First-principles data

- InC2O4Br3 (C2/m): r2SCAN+rVV10 density 3.27 g/cm³, energy above competing phases 96 meV/atom, cohesive energy 4.53 eV/atom
- Ba2LaAs2 (R-3m): r2SCAN+rVV10 density 4.46 g/cm³, cohesive energy 4.31 eV/atom, states at Fermi level 0.323 per eV per atom
- YB3O6 (C2): r2SCAN density 4.25 g/cm³, cohesive energy 6.83 eV/atom
- Bi2AlNaCs2 (Ibam): r2SCAN+rVV10 density 5.28 g/cm³, energy above competing phases -58 meV/atom, cohesive energy 2.46 eV/atom
- BiCs3Br6 (R-3c): PBE density 3.73 g/cm³, energy above competing phases -19 meV/atom, cohesive energy 2.75 eV/atom
- ilmenite-type MnNiO3 (R-3): r2SCAN density 5.77 g/cm³, energy above competing phases -54 meV/atom, cohesive energy 5.03 eV/atom
- SrCu (P63/mmc): r2SCAN density 4.02 g/cm³, energy above competing phases -29 meV/atom, cohesive energy 2.92 eV/atom, states at Fermi level 0.51 per eV per atom
- PtMn2 (Pnma): r2SCAN density 11.37 g/cm³, energy above competing phases 19 meV/atom, cohesive energy 4.59 eV/atom, states at Fermi level 0.37 per eV per atom
- AlTlO2 (Fd-3m): PBE density 6.62 g/cm³, energy above competing phases 29 meV/atom, cohesive energy 4.98 eV/atom
- Li2CrSiN4 (I-4): r2SCAN density 2.99 g/cm³, energy above competing phases 141 meV/atom, cohesive energy 4.60 eV/atom
- ScCuTe2 (P3m1): r2SCAN density 5.82 g/cm³, energy above competing phases 30 meV/atom, cohesive energy 4.01 eV/atom
- Co16Ta6Si7 (Fm-3m): r2SCAN density 10.74 g/cm³, energy above competing phases -30 meV/atom, cohesive energy 5.86 eV/atom, states at Fermi level 0.70 per eV per atom
- MnNH (P4/nmm): r2SCAN+rVV10 density 3.90 g/cm³, cohesive energy 3.97 eV/atom
- TiLiN2 (R-3m): r2SCAN density 3.59 g/cm³, energy above competing phases 335 meV/atom, cohesive energy 4.95 eV/atom, states at Fermi level 0.44 per eV per atom
- C3H6S4 (P1): r2SCAN+D4 density 1.55 g/cm³, energy above competing phases 109 meV/atom
- Co2NiO3 (P-3m1): r2SCAN+U density 6.55 g/cm³, energy above competing phases 3 meV/atom